Relaxed structures from a DFT study of these cases:
- H in place of one Co atom in the top plane of the ferromagnetic Co(0001) surface; H sits at the side of the vacancy
- H in place of one Co atom 1.9 Å below the ferromagnetic Co(0001) surface; H sits at the side of the vacancy
- H in place of one Co atom 4.0 Å below the ferromagnetic Co(0001) surface; H sits at the side of the vacancy

They can include metastable forms, forms that only their symmetry keeps from distorting, and reference structures, such as a clean host or a free molecule. Many lattices were held, and may come from another functional. Learned potentials proposed many of the starting structures, and made any amorphous part.

A slab (53 Co and 1 H atoms, net moment 83.6 μB), relaxed in rev-vdW-DF2 with the first 18 atoms held:
54
Lattice="7.4199 0 0 -3.7099 6.4258 0 0 0 23.5" pbc="T T F"
Co 0 1.428 5.5
Co 2.473 1.428 5.5
Co 4.947 1.428 5.5
Co -1.237 3.57 5.5
Co 1.237 3.57 5.5
Co 3.71 3.57 5.5
Co -2.473 5.712 5.5
Co 0 5.712 5.5
Co 2.473 5.712 5.5
Co 1.237 0.714 7.497
Co 3.71 0.714 7.497
Co 6.183 0.714 7.497
Co 0 2.856 7.497
Co 2.473 2.856 7.497
Co 4.947 2.856 7.497
Co -1.237 4.998 7.497
Co 1.237 4.998 7.497
Co 3.71 4.998 7.497
Co 0.002 1.429 9.517
Co 2.473 1.426 9.513
Co 4.945 1.429 9.517
Co -1.237 3.57 9.513
Co 1.235 3.571 9.512
Co 3.712 3.571 9.512
Co -2.473 5.713 9.513
Co -0.001 5.713 9.513
Co 2.473 5.71 9.516
Co 1.234 0.71 11.502
Co 3.712 0.71 11.502
Co 6.183 0.714 11.484
Co -0.007 2.857 11.5
Co 2.473 2.856 11.479
Co 4.954 2.857 11.5
Co -1.237 4.997 11.479
Co 1.233 5.003 11.499
Co 3.714 5.003 11.499
Co -0.003 1.426 13.504
Co 2.473 1.427 13.503
Co 4.95 1.426 13.504
Co -1.236 3.596 13.538
Co 1.235 3.571 13.49
Co 3.712 3.572 13.49
Co -2.453 5.702 13.526
Co -0.02 5.702 13.526
Co 2.474 5.711 13.504
Co 6.184 0.715 15.446
Co 0 2.836 15.426
Co 4.947 2.836 15.425
Co 2.474 2.867 15.419
Co 1.235 5.009 15.427
Co 3.712 5.009 15.427
Co 1.241 0.715 15.46
Co 3.706 0.715 15.46
H 2.474 0.141 16.411

A slab (53 Co and 1 H atoms, net moment 83.7 μB), relaxed in rev-vdW-DF2 with the first 18 atoms held:
54
Lattice="7.4199 0 0 -3.7099 6.4258 0 0 0 23.5" pbc="T T F"
Co 0 1.428 5.5
Co 2.473 1.428 5.5
Co 4.947 1.428 5.5
Co -1.237 3.57 5.5
Co 1.237 3.57 5.5
Co 3.71 3.57 5.5
Co -2.473 5.712 5.5
Co 0 5.712 5.5
Co 2.473 5.712 5.5
Co 1.237 0.714 7.497
Co 3.71 0.714 7.497
Co 6.183 0.714 7.497
Co 0 2.856 7.497
Co 2.473 2.856 7.497
Co 4.947 2.856 7.497
Co -1.237 4.998 7.497
Co 1.237 4.998 7.497
Co 3.71 4.998 7.497
Co 0.002 1.428 9.517
Co 2.473 1.425 9.512
Co 4.945 1.429 9.517
Co -1.237 3.57 9.514
Co 1.235 3.571 9.512
Co 3.712 3.572 9.512
Co -2.474 5.713 9.515
Co -0.001 5.712 9.514
Co 2.474 5.71 9.517
Co 1.235 0.707 11.504
Co 3.713 0.708 11.5
Co 6.183 0.714 11.485
Co -0.007 2.856 11.499
Co 2.475 2.855 11.475
Co 4.953 2.856 11.5
Co -1.237 4.998 11.48
Co 1.233 5.004 11.499
Co 3.715 5.003 11.504
Co -0.002 1.428 13.509
Co 2.474 1.428 13.495
Co 4.95 1.426 13.513
Co -1.238 3.597 13.532
Co 1.235 3.571 13.482
Co 3.71 3.57 13.495
Co -2.452 5.699 13.547
Co -0.024 5.7 13.532
Co 2.472 5.714 13.509
Co 1.238 0.731 15.449
Co 3.716 0.719 15.426
Co 4.946 2.848 15.426
Co -0.005 2.865 15.42
Co 2.468 2.859 15.411
Co 1.226 4.998 15.42
Co 3.696 4.988 15.449
Co 6.185 0.713 15.483
H -3.662 6.398 16.451

A slab (53 Co and 1 H atoms, net moment 83.6 μB), relaxed in rev-vdW-DF2 with the first 18 atoms held:
54
Lattice="7.4199 0 0 -3.7099 6.4258 0 0 0 23.5" pbc="T T F"
Co 0 1.428 5.5
Co 2.473 1.428 5.5
Co 4.947 1.428 5.5
Co -1.237 3.57 5.5
Co 1.237 3.57 5.5
Co 3.71 3.57 5.5
Co -2.473 5.712 5.5
Co 0 5.712 5.5
Co 2.473 5.712 5.5
Co 1.237 0.714 7.497
Co 3.71 0.714 7.497
Co 6.183 0.714 7.497
Co 0 2.856 7.497
Co 2.473 2.856 7.497
Co 4.947 2.856 7.497
Co -1.237 4.998 7.497
Co 1.237 4.998 7.497
Co 3.71 4.998 7.497
Co 0 1.428 9.499
Co 2.472 1.424 9.519
Co 4.948 1.424 9.519
Co -1.233 3.57 9.519
Co 1.233 3.57 9.519
Co 3.71 3.57 9.508
Co -2.471 5.715 9.518
Co 0 5.712 9.511
Co 2.471 5.715 9.518
Co 1.236 0.714 11.503
Co 3.71 0.71 11.483
Co 6.184 0.714 11.503
Co 0 2.855 11.503
Co 2.475 2.857 11.488
Co 4.945 2.857 11.488
Co -1.233 5 11.483
Co 1.233 5 11.483
Co 3.71 4.996 11.487
H 0 1.428 12.446
Co 2.48 1.426 13.503
Co 4.94 1.426 13.503
Co -1.238 3.576 13.503
Co 1.238 3.576 13.503
Co 3.71 3.57 13.506
Co -2.468 5.707 13.503
Co 0 5.712 13.514
Co 2.468 5.707 13.504
Co 1.218 0.724 15.393
Co 6.202 0.724 15.393
Co 0 2.834 15.393
Co 2.471 2.854 15.439
Co 4.949 2.854 15.439
Co 3.71 5.001 15.44
Co 3.71 0.709 15.464
Co -1.233 4.999 15.464
Co 1.233 4.999 15.464

A slab (53 Co and 1 H atoms, net moment 83.3 μB), relaxed in rev-vdW-DF2 with the first 18 atoms held:
54
Lattice="7.4199 0 0 -3.7099 6.4258 0 0 0 23.5" pbc="T T F"
Co 0 1.428 5.5
Co 2.473 1.428 5.5
Co 4.947 1.428 5.5
Co -1.237 3.57 5.5
Co 1.237 3.57 5.5
Co 3.71 3.57 5.5
Co -2.473 5.712 5.5
Co 0 5.712 5.5
Co 2.473 5.712 5.5
Co 1.237 0.714 7.497
Co 3.71 0.714 7.497
Co 6.183 0.714 7.497
Co 0 2.856 7.497
Co 2.473 2.856 7.497
Co 4.947 2.856 7.497
Co -1.237 4.998 7.497
Co 1.237 4.998 7.497
Co 3.71 4.998 7.497
Co 0 1.428 9.491
Co 2.469 1.425 9.522
Co 4.951 1.425 9.522
Co -1.232 3.567 9.522
Co 1.232 3.568 9.522
Co 3.71 3.57 9.508
Co -2.473 5.717 9.522
Co 0 5.712 9.507
Co 2.473 5.717 9.522
Co 1.217 0.725 11.511
Co 3.71 0.708 11.481
Co 6.203 0.725 11.511
Co 0 2.833 11.511
Co 2.472 2.855 11.488
Co 4.948 2.855 11.488
Co -1.232 5.001 11.481
Co 1.232 5.001 11.481
Co 3.71 4.999 11.488
Co 2.477 1.424 13.492
Co 4.943 1.424 13.492
Co -1.236 3.575 13.492
Co 1.236 3.575 13.492
Co 3.71 3.57 13.502
Co -2.468 5.71 13.493
Co 0 5.712 13.513
Co 2.469 5.71 13.493
H 0 1.428 14.552
Co 1.249 0.707 15.419
Co 6.17 0.706 15.419
Co 0 2.87 15.419
Co 2.471 2.854 15.429
Co 4.949 2.854 15.429
Co 3.71 5.001 15.429
Co 3.71 0.706 15.456
Co -1.23 5.002 15.456
Co 1.23 5.001 15.456

A slab (53 Co and 1 H atoms, net moment 83.4 μB), relaxed in rev-vdW-DF2 with the first 18 atoms held:
54
Lattice="7.4199 0 0 -3.7099 6.4258 0 0 0 23.5" pbc="T T F"
Co 0 1.428 5.5
Co 2.473 1.428 5.5
Co 4.947 1.428 5.5
Co -1.237 3.57 5.5
Co 1.237 3.57 5.5
Co 3.71 3.57 5.5
Co -2.473 5.712 5.5
Co 0 5.712 5.5
Co 2.473 5.712 5.5
Co 1.237 0.714 7.497
Co 3.71 0.714 7.497
Co 6.183 0.714 7.497
Co 0 2.856 7.497
Co 2.473 2.856 7.497
Co 4.947 2.856 7.497
Co -1.237 4.998 7.497
Co 1.237 4.998 7.497
Co 3.71 4.998 7.497
Co -0.001 1.427 9.506
Co 2.471 1.429 9.506
Co 4.946 1.427 9.503
Co -1.243 3.58 9.523
Co 1.237 3.567 9.506
Co 3.713 3.571 9.508
Co -2.468 5.702 9.523
Co -0.026 5.697 9.513
Co 2.472 5.711 9.503
H -0.327 5.523 11.243
Co 1.235 0.711 11.478
Co 3.712 0.741 11.485
Co 6.184 0.714 11.474
Co -0.003 2.856 11.478
Co 2.476 2.858 11.474
Co 4.962 2.866 11.476
Co 1.261 4.986 11.485
Co 3.726 5.006 11.476
Co -0.007 1.424 13.497
Co 2.468 1.427 13.493
Co 4.947 1.426 13.496
Co -1.241 3.576 13.48
Co 1.234 3.566 13.494
Co 3.712 3.571 13.491
Co -2.471 5.705 13.48
Co -0.02 5.7 13.472
Co 2.472 5.713 13.496
Co 1.235 0.708 15.426
Co 3.707 0.706 15.419
Co 6.18 0.712 15.439
Co -0.006 2.857 15.426
Co 2.472 2.855 15.438
Co 4.947 2.857 15.423
Co -1.238 4.997 15.437
Co 1.229 4.999 15.419
Co 3.711 4.997 15.423

A slab (53 Co and 1 H atoms, net moment 83.4 μB), relaxed in rev-vdW-DF2 with the first 18 atoms held:
54
Lattice="7.4199 0 0 -3.7099 6.4258 0 0 0 23.5" pbc="T T F"
Co 0 1.428 5.5
Co 2.473 1.428 5.5
Co 4.947 1.428 5.5
Co -1.237 3.57 5.5
Co 1.237 3.57 5.5
Co 3.71 3.57 5.5
Co -2.473 5.712 5.5
Co 0 5.712 5.5
Co 2.473 5.712 5.5
Co 1.237 0.714 7.497
Co 3.71 0.714 7.497
Co 6.183 0.714 7.497
Co 0 2.856 7.497
Co 2.473 2.856 7.497
Co 4.947 2.856 7.497
Co -1.237 4.998 7.497
Co 1.237 4.998 7.497
Co 3.71 4.998 7.497
Co 0 1.427 9.507
Co 2.477 1.423 9.511
Co 4.947 1.428 9.505
Co -1.249 3.584 9.516
Co 1.25 3.562 9.499
Co 3.716 3.569 9.511
Co -2.467 5.708 9.523
Co -0.019 5.715 9.517
Co 2.475 5.713 9.507
H -0.281 4.446 10.747
Co 1.241 0.7 11.477
Co 3.715 0.712 11.483
Co 6.187 0.712 11.475
Co 0 2.847 11.49
Co 2.477 2.854 11.478
Co 4.951 2.852 11.483
Co 1.244 5.002 11.49
Co 3.724 5.001 11.477
Co 0.001 1.424 13.493
Co 2.477 1.422 13.493
Co 4.954 1.424 13.499
Co -1.235 3.581 13.484
Co 1.24 3.568 13.498
Co 3.717 3.57 13.493
Co -2.454 5.701 13.468
Co -0.009 5.705 13.484
Co 2.478 5.713 13.493
Co 1.241 0.706 15.421
Co 3.713 0.709 15.426
Co 6.188 0.711 15.437
Co 0 2.855 15.427
Co 2.477 2.854 15.438
Co 4.953 2.856 15.426
Co -1.233 4.996 15.445
Co 1.237 4.998 15.427
Co 3.719 4.998 15.421
